Task: estimate the rMS-RPBEl result for WVBC (Pm, #6) (remark: doubtful: it includes the strain energy of another functional's geometry).
Answer: formation energy referenced to the Amm2 phases of VWB2 and VWC2 235.8 meV atom⁻¹